monoclinic ordered Hf₀.₅Ti₀.₅VO₄ (Pm, #6) by DFT (LDA) -> net moment 0.17 μB per atom
rhombohedral InCrO₃(0001) surface (R3̄, #148), 9.4 Å slab by DFT-PBEsol -> net moment 0.60 μB per atom
tetragonal Ir₃Fe₄ (I4/mmm, #139) by DFT-PBEsol -> net moment 1.47 μB per atom
EuPd₃, thin film exposing the (111) face, around 7 angstroms thick, outermost europium swapped out for lanthanum by DFT-PBEsol -> net moment 0.55 μB per atom
tetragonal MnIr₂Co(100) surface (I4̄m2, #119), 5.5 Å slab by DFT-PBEsol (remark: doubtful) -> net moment 0.84 μB per atom
orthorhombic YMn₂PN(100) surface (Cmcm, #63), 3.6 Å slab by DFT (LDA) -> net moment 1.69 μB per atom
Fe3Ga, (10-10) film, about 13 Å thick by DFT-PBEsol -> net moment 1.55 μB per atom
trigonal BaMo₂O₆ (P3̄1m, #162) by DFT-HSE06 -> net moment 0.22 μB per atom